Computed values

According to r2SCAN+rVV10, the band of the rock of CH3 bonded to C (the lower in wavenumber of 2 such; 2 modes per cell) at the reacting site after the step O-H* + Hf(MeCp)2Me(OMe) → O-Hf(MeCp)2Me* + MeOH on α-cristobalite SiO2(101) with 4.9 single silanols per nm² (1.6 nm² cell) (remark: such values missed their lab check in r2SCAN+rVV10; the product may have lower forms) has a harmonic vibrational frequency (intensity-weighted average) of 989 cm⁻¹ and a harmonic wavenumber with deuterium substituted for hydrogen of 779 cm⁻¹.